formula & space group & functional & result \\
\hline
LaPt$_{3}$Si & P4mm & r²SCAN & bulk modulus 156 GPa \\
Au$_{3}$PtSn$_{6}$ & P2$_{1}$/c & r²SCAN & states at the Fermi level per eV per atom of its element (Pt 5d) 0.17; states at the Fermi level per eV per atom of its element (Au 5d) 0.079; states at the Fermi level per eV per atom of its element (Sn 5s) 0.065; states at the Fermi level per eV per atom of its element (Sn 5p) 0.38 \\
C$_{3}$Co$_{3}$V$_{4}$Zr$_{2}$ & C2/c & r²SCAN & mean Bader basin volume (Zr) 12.9 Å³; mean Bader basin volume (V) 9.3 Å³; mean Bader basin volume (Co) 15.9 Å³; mean Bader basin volume (C) 11.2 Å³ \\
NiPt$_{3}$V$_{2}$ & Pmm2 & r²SCAN & calculated band gap with spin-orbit coupling 0.00 eV \\
C$_{2}$GdKO$_{6}$ & C2/c & r²SCAN & hole mass (at 29° from the normal to the ab plane) 2.5 m_e; hole mass (along b) 3.4 m_e; hole mass (at 29° from a) 19 m_e \\
F$_{6}$FePa & Immm & r²SCAN+U shifted to the HSE06 gap & refractive index at long wavelengths 1.43; electronic permittivity 2.04; refractive index at 589 nm 1.44; birefringence at long wavelengths 0.008; birefringence at 589 nm 0.009; Abbe number 61 \\
Al$_{2}$Pd$_{5}$ScY$_{2}$ & P4/mbm & r²SCAN & field gradient Vzz (Y) 3.56 ×10²¹ V/m²; field gradient's asymmetry (Y) 0.94; field gradient Vzz (Sc) -1.23 ×10²¹ V/m²; field gradient's asymmetry (Sc) 0.00; quadrupole coupling size (Sc) 6.57 MHz; highest NQR line (Sc) 1.41 MHz \\
Ca2FeMoO6 & C2/m & r²SCAN+U & distance to the next valence band of its spin 1.26 eV \\
BaCdF$_{8}$Sn$_{2}$ & P2/m & r²SCAN+rVV10 & mean Bader charge (Ba) 1.74 e; mean Bader charge (Cd) 1.50 e; mean Bader charge (Sn) 1.60 e; mean Bader charge (F) -0.80 e \\
Cl$_{5}$IrY$_{4}$ & C2/m & r²SCAN+rVV10 & electrons per atom (filled shells, Y 4d) 1.8; band centre from the Fermi level (filled shells, Y 4d) -3.14 eV; electrons per atom (filled shells, Ir 5d) 7.9; band centre from the Fermi level (filled shells, Ir 5d) -3.10 eV; electrons per atom (filled shells, Cl 3p) 5.4; band centre from the Fermi level (filled shells, Cl 3p) -6.33 eV \\
Au$_{4}$MnZn$_{2}$ & I4/mmm & r²SCAN & states at Fermi level with spin-orbit coupling 0.39 per eV per atom \\
GaZn$_{15}$ & P$\bar{6}$m2 & r²SCAN & plasma frequency 7.61 eV; rms Fermi velocity 12.9 ×10⁵ m/s; resistivity times mean free path 11.9 ×10⁻¹⁶ Ω m²; lowest plasma frequency 7.08 eV; highest plasma frequency 8.58 eV; resistivity times mean free path along best axis 10.4 ×10⁻¹⁶ Ω m² \\
Fe$_{6}$NbV$_{5}$ & Cmmm & r²SCAN & mean Bader charge (Nb) 0.70 e; mean Bader charge (V) 0.80 e; mean Bader charge (Fe) -0.78 e \\
MnSb$_{2}$Sc$_{3}$Zr$_{3}$ & P$\bar{6}$2m & r²SCAN & volume 21.9 Å³/atom \\
CuMg$_{2}$O$_{8}$V$_{2}$ & P2$_{1}$/c & r²SCAN & energy above hull 23 meV/atom; cohesive energy 5.48 eV/atom; density 3.97 g/cm³ \\
C$_{11}$H$_{12}$N$_{4}$S$_{2}$ & P$\bar{1}$ & r²SCAN+rVV10 & volume 10.1 Å³/atom \\
Al$_{2}$FeNi$_{5}$ & Pbam & r²SCAN & bulk modulus 194 GPa \\
K4LaNp3O12 & C2/m & r²SCAN+U & electrons per atom (filled shells, K 3p) 6.0; band centre from the valence band top (filled shells, K 3p) -12.85 eV; electrons per atom (filled shells, La 5d) 1.1; band centre from the valence band top (filled shells, La 5d) -3.62 eV; electrons per atom (filled shells, La 4f) 0.3; band centre from the valence band top (filled shells, La 4f) -2.64 eV \\
AsSn$_{2}$Ti$_{6}$ & P$\bar{6}$2m & r²SCAN & nearest neighbours (Ti–As) 2.52 Å; nearest neighbours (Ti–Sn) 2.76 Å \\
CrLaMgO$_{6}$Sn & Pc & r²SCAN+U & mean spins with what they induce (Cr) 3 μB \\
Cu$_2$YErO$_4$ & P$\bar{3}$m1, trigonal & r²SCAN & hole mass (in the ab plane) 2.6 m_e; hole mass (along c) 13 m_e \\
AgGaMg$_{3}$ & C2/m & r²SCAN & states at the Fermi level 0.33 per eV per atom \\
Ir$_{4}$La$_{3}$Mg$_{4}$ & Immm & r²SCAN & elastic constant (C44) 27.3 GPa; elastic constant (C55) 22.4 GPa; elastic constant (C66) 47.4 GPa \\
Bi$_{2}$Co$_{2}$Hf$_{5}$ & Cmce & r²SCAN & magnetic moment 0.00 μB/atom \\